Calculated properties

* Si(111), with one H on each top Si atom, etch step (*Si)Si(OH)3 + H2O(g) + NH3(g) → *SiH + NH3(g) + Si(OH)4(g) (H2O breaking the last Si-Si back bond, with NH3 as the proton's relay; once the site has reacted with 2 H2O), 1.15 nm² cell: HSE06-D3(BJ)//r²SCAN+rVV10 with a CCSD(T) cluster correction (remark: r2SCAN+rVV10 missed its lab check on barriers; a higher saddle may lie on the way) activation barrier (from the adsorbed state) 0.94 eV, transition-state energy (relative to the separated reactants) 0.01 eV
* α-cristobalite SiO2(101) slab terminated by 4.9 single Si–OH groups per nm² of surface, etch step (*CH2)(*O)2SiF + H2O(g) → (*CH2)(*O)SiF(OH) + *OH (H2O breaking the Si-O back bond; CH2 in place of one of the site's O neighbours), 1.63 nm² surface cell: RPBE//r²SCAN+rVV10 (remark: r2SCAN+rVV10 missed its lab check on barriers; a higher saddle may lie on the way) activation barrier (from the adsorbed state) 1.87 eV, transition-state energy (relative to the separated reactants) 1.53 eV, reverse barrier 1.19 eV